| Formula | Case | Theory | Remark | log₁₀ of the reaction probability per gas-surface collision at 300 °C, without blocking by the layer |
|---|---|---|---|---|
| reaction Ru(C6H6)(chd)* → Ru(chd)* + C6H6* on Ru(0001) precovered with 1.3 chd per nm² | 1.59 nm² cell, chd: 1,3-cyclohexadiene | harmonic transition-state theory on optB88-vdW//rev-vdW-DF2 | the same calculation in rev-vdW-DF2 missed its lab check on clean surfaces' barriers; the search may have missed a lower arrangement of the layer; the path may rise further; any barrier to entering the layer is left out; only an estimate, as no saddle converged; may be too fast, as any rise to the separated fragments isn't counted | -1.9 |